Calculations on feldspar-type SrGa2Si2O8 with r2SCAN yield a rigidity modulus of 28.0 GPa, an E-modulus of 75.7 GPa, a Poisson's ratio σ of 0.35, a ρ of 3.74 g cm⁻³, a K of 83.8 GPa and a universal elastic anisotropy (AU) of 2.3.
Calculations on Ru4IrGa5 (P4/mmm) with r2SCAN yield a rigidity modulus of 104 GPa, an E-modulus of 272 GPa, a Poisson's ratio σ of 0.30, a ρ of 11.6 g cm⁻³, a K of 230 GPa and a universal elastic anisotropy (AU) of 0.08.
Calculations on ScRhGe (P-62m) with r2SCAN yield a rigidity modulus of 78.1 GPa, an E-modulus of 200 GPa, a Poisson's ratio σ of 0.28, a ρ of 7.44 g cm⁻³, a K of 154 GPa and a universal elastic anisotropy (AU) of 0.07.
With r2SCAN, we obtain for In6IrO12 (R-3) a rigidity modulus of 63.5 GPa, an E-modulus of 169 GPa, a Poisson's ratio σ of 0.33, a ρ of 7.66 g cm⁻³, a K of 170 GPa and a universal elastic anisotropy (AU) of 0.54.
Calculations on Pd3Si (C2/m) with r2SCAN yield a rigidity modulus of 50.6 GPa, an E-modulus of 138 GPa, a Poisson's ratio σ of 0.36, a ρ of 9.98 g cm⁻³, a K of 159 GPa and a universal elastic anisotropy (AU) of 0.49. In experiments on Pd3Si (cementite (D011), Pnma), the density is 10.12 g/cm³ (calculated from X-ray cell).
Calculations on Ag2ZnSnS4 (I-4) with r2SCAN yield a rigidity modulus of 17.0 GPa, an E-modulus of 46.8 GPa, a Poisson's ratio σ of 0.37, a ρ of 4.77 g cm⁻³, a K of 61.4 GPa and a universal elastic anisotropy (AU) of 0.94. Experiment gives Ag2ZnSnS4 (I-4) a density of 4.822 g/cm³ (pirquitasite, X-ray density, natural mineral).
Calculations on Ba3Cr2TaO9 (Ama2) with r2SCAN+U yield a rigidity modulus of 85.2 GPa, an E-modulus of 215 GPa, a Poisson's ratio σ of 0.26, a ρ of 7.02 g cm⁻³, a K of 148 GPa and a universal elastic anisotropy (AU) of 0.09.
Calculations on Sr3Pd2Au2Ge4 (Immm) with r2SCAN yield a rigidity modulus of 28.4 GPa, an E-modulus of 75.3 GPa, a Poisson's ratio σ of 0.33, a ρ of 7.70 g cm⁻³, a K of 70.5 GPa and a universal elastic anisotropy (AU) of 0.26.
With r2SCAN, we obtain for SmAgPb (P6_3mc) a rigidity modulus of 38.7 GPa, an E-modulus of 98.0 GPa, a Poisson's ratio σ of 0.26, a ρ of 10.1 g cm⁻³, a K of 68.3 GPa and a universal elastic anisotropy (AU) of 0.20.
Calculations on TmZn3 (Pnma) with r2SCAN yield a rigidity modulus of 49.1 GPa, an E-modulus of 124 GPa, a Poisson's ratio σ of 0.26, a ρ of 8.72 g cm⁻³, a K of 86.1 GPa and a universal elastic anisotropy (AU) of 0.32.
Calculations on Mn5Ru6Ga (Cmmm) with r2SCAN yield a rigidity modulus of 114 GPa, an E-modulus of 289 GPa, a Poisson's ratio σ of 0.27, a ρ of 9.82 g cm⁻³, a K of 207 GPa and a universal elastic anisotropy (AU) of 0.66.
With r2SCAN, we obtain for CuMn5S8 (F-43m) a rigidity modulus of 18.4 GPa, an E-modulus of 51.2 GPa, a Poisson's ratio σ of 0.39, a ρ of 3.92 g cm⁻³, a K of 77.1 GPa and a universal elastic anisotropy (AU) of 6.4.
With r2SCAN+rVV10, we obtain for Bi2InSe4 (R-3m) a rigidity modulus of 12.0 GPa, an E-modulus of 32.4 GPa, a Poisson's ratio σ of 0.35, a ρ of 7.27 g cm⁻³, a K of 35.7 GPa and a universal elastic anisotropy (AU) of 3.6.
With r2SCAN, we obtain for Nb2CoPd (P4/mmm) a rigidity modulus of 68.8 GPa, an E-modulus of 184 GPa, a Poisson's ratio σ of 0.34, a ρ of 9.57 g cm⁻³, a K of 192 GPa and a universal elastic anisotropy (AU) of 1.3.
Calculations on Na5Co3F14 (P21/c) with r2SCAN+U yield a rigidity modulus of 25.6 GPa, an E-modulus of 64.6 GPa, a Poisson's ratio σ of 0.26, a ρ of 3.41 g cm⁻³, a K of 44.7 GPa and a universal elastic anisotropy (AU) of 0.25.
With r2SCAN, we obtain for BaCu2Ge2O7 (Pnma) a rigidity modulus of 38.1 GPa, an E-modulus of 99.1 GPa, a Poisson's ratio σ of 0.30, a ρ of 5.20 g cm⁻³, a K of 79.8 GPa and a universal elastic anisotropy (AU) of 0.60.
With r2SCAN, we obtain for Sr2Sc2O5 (P4/mmm) a rigidity modulus of 36.4 GPa, an E-modulus of 99.5 GPa, a Poisson's ratio σ of 0.36, a ρ of 4.41 g cm⁻³, a K of 119 GPa and a universal elastic anisotropy (AU) of 11.
With r2SCAN, we obtain for Cu4SiP8 (I4_1/a) a rigidity modulus of 60.6 GPa, an E-modulus of 150 GPa, a Poisson's ratio σ of 0.24, a ρ of 4.16 g cm⁻³, a K of 95.6 GPa and a universal elastic anisotropy (AU) of 0.46.
Calculations on V4AlC2As (P-6m2) with r2SCAN yield a rigidity modulus of 135 GPa, an E-modulus of 329 GPa, a Poisson's ratio σ of 0.22, a ρ of 5.78 g cm⁻³, a K of 194 GPa and a universal elastic anisotropy (AU) of 0.21.
With r2SCAN, we obtain for K2NaCo(CN)6 (P21/c) a rigidity modulus of 8.6 GPa, an E-modulus of 22.7 GPa, a Poisson's ratio σ of 0.32, a ρ of 1.95 g cm⁻³, a K of 20.3 GPa and a universal elastic anisotropy (AU) of 0.55.
With r2SCAN, we obtain for Ca2Pt3Si5 (Ibam) a rigidity modulus of 51.6 GPa, an E-modulus of 137 GPa, a Poisson's ratio σ of 0.33, a ρ of 7.78 g cm⁻³, a K of 131 GPa and a universal elastic anisotropy (AU) of 0.51.
Calculations on C12H8Br2CoN4 (P-1) with r2SCAN+rVV10 yield a rigidity modulus of 4.3 GPa, an E-modulus of 11.6 GPa, a Poisson's ratio σ of 0.35, a ρ of 2.15 g cm⁻³, a K of 10.1 GPa and a universal elastic anisotropy (AU) of 13.
With r2SCAN, we obtain for ZnGaON (Pmc2_1) a rigidity modulus of 66.3 GPa, an E-modulus of 175 GPa, a Poisson's ratio σ of 0.32, a ρ of 5.86 g cm⁻³, a K of 160 GPa and a universal elastic anisotropy (AU) of 0.28.
Calculations on In3AsS2 (Immm) with r2SCAN yield a rigidity modulus of 32.1 GPa, an E-modulus of 83.0 GPa, a Poisson's ratio σ of 0.29, a ρ of 5.96 g cm⁻³, a K of 66.3 GPa and a universal elastic anisotropy (AU) of 0.15.
Calculations on Mg2NiCu3 (R-3m) with r2SCAN yield a rigidity modulus of 52.2 GPa, an E-modulus of 136 GPa, a Poisson's ratio σ of 0.30, a ρ of 6.02 g cm⁻³, a K of 112 GPa and a universal elastic anisotropy (AU) of 0.23.
With r2SCAN, we obtain for VCo6Ga (P4/mmm) a rigidity modulus of 83.8 GPa, an E-modulus of 211 GPa, a Poisson's ratio σ of 0.26, a ρ of 8.72 g cm⁻³, a K of 144 GPa and a universal elastic anisotropy (AU) of 2.3.
Calculations on sudburyite (PdSb) with r2SCAN yield a rigidity modulus of 33.2 GPa, an E-modulus of 91.0 GPa, a Poisson's ratio σ of 0.37, a ρ of 9.19 g cm⁻³, a K of 115 GPa and a universal elastic anisotropy (AU) of 0.73. As measured, PdSb (P63/mmc) has a density of 9.37 g/cm³ (sudburyite).
Calculations on RbOH·H2O (Cmc2_1) with r2SCAN yield a rigidity modulus of 11.2 GPa, an E-modulus of 29.2 GPa, a Poisson's ratio σ of 0.31, a ρ of 2.91 g cm⁻³, a K of 24.0 GPa and a universal elastic anisotropy (AU) of 2.2.
Calculations on Sr3Mg2Au4 (C2/m) with r2SCAN yield a rigidity modulus of 17.1 GPa, an E-modulus of 45.8 GPa, a Poisson's ratio σ of 0.34, a ρ of 7.70 g cm⁻³, a K of 46.0 GPa and a universal elastic anisotropy (AU) of 1.6.
Calculations on La2SeSF2 (P4mm) with r2SCAN yield a rigidity modulus of 42.9 GPa, an E-modulus of 111 GPa, a Poisson's ratio σ of 0.30, a ρ of 5.94 g cm⁻³, a K of 92.6 GPa and a universal elastic anisotropy (AU) of 0.22.
With r2SCAN+U, we obtain for CrVO3 (P1) a rigidity modulus of 103 GPa, an E-modulus of 268 GPa, a Poisson's ratio σ of 0.30, a ρ of 5.05 g cm⁻³, a K of 228 GPa and a universal elastic anisotropy (AU) of 0.05.
With r2SCAN+rVV10, we obtain for SrCaLa2Se4 (P2/m) a rigidity modulus of 35.2 GPa, an E-modulus of 88.8 GPa, a Poisson's ratio σ of 0.26, a ρ of 5.36 g cm⁻³, a K of 61.5 GPa and a universal elastic anisotropy (AU) of 1.7.